Computed values

DFT (r2SCAN) gives ZrTi2C (Cmmm) an enthalpy of formation of -0.52 eV/atom.

hybrid DFT (HSE06) gives Bi2O9Si3 (P6_3/m) (+1.5% biaxial strain in (10-10), no Poisson relaxation) a calculated band gap of 5.12 eV.

RS-DDH gives Ga2Li2S6Si (Cc) (at the lattice parameters of Li2In2SiS6) a calculated band gap of 4.12 eV.

MACE-MPA-0 (machine-learned potential) gives AlAs2B (R3m) an enthalpy of formation of -0.02 eV/atom.

PET-MAD-S 1.6 (machine-learned potential) gives Ag8In3Bi intermetallic (R3m) a V/N of 20.5 Å³ per atom.

PET-OMat-S (machine-learned potential) gives La2FeHgO6 (lanthanum iron mercury oxide) (R3) (43% unlike-species pairs, R3 ordering) a highest Gamma-point phonon wavenumber of the calculated cell of 603.6 1/cm and an energy per atom referenced to the R-3-ordered phase with 57% unlike pairs of 38.70 meV atom⁻¹.

rMS-RPBEl gives Ir7Sn intermetallic (Fm-3m) (remark: doubtful) a mean density of states in a window of roughly ±0.2 eV centred on EF of 0.752 states/eV per atom.

N12 predicts that Ge7S2SeTe4 (R3m) (remark: doubtful: it includes the strain energy of another functional's geometry) has an enthalpy of formation of -0.08 eV/atom.